CsYVCl6 (P312) by r2SCAN+U+rVV10 → nearest neighbours (V–Cl) 2.51 Å, nearest neighbours (Y–Cl) 2.64 Å, nearest neighbours (Cs–Cl) 3.42 Å
SrCa2PbCl8 (P2/m) by r2SCAN+rVV10 → nearest neighbours (Ca–Cl) 2.72 Å, nearest neighbours (Sr–Cl) 2.86 Å, nearest neighbours (Pb–Cl) 2.87 Å
Pb2IrO6 (Pnnm) by r2SCAN → nearest neighbours (Ir–O) 1.95 Å, nearest neighbours (Pb–O) 2.20 Å
Ni6CuZn5 (Immm) by r2SCAN → nearest neighbours (Ni–Zn) 2.45 Å, nearest neighbours (Ni–Cu) 2.48 Å
LiNi3Si (Cmcm) by r2SCAN → nearest neighbours (Ni–Si) 2.32 Å, nearest neighbours (Li–Ni) 2.33 Å
tetragonal cesium tin bromide by r2SCAN+rVV10 → nearest neighbours (Sn–Br) 2.90 Å, nearest neighbours (Cs–Br) 3.72 Å
BaAlPaO5 (C2/c) by r2SCAN → nearest neighbours (Al–O) 1.79 Å, nearest neighbours (Pa–O) 2.12 Å, nearest neighbours (Ba–O) 2.57 Å
Sr2CeTcO6 (P21/c) by r2SCAN → nearest neighbours (Tc–O) 2.02 Å, nearest neighbours (Ce–O) 2.23 Å, nearest neighbours (Sr–O) 2.53 Å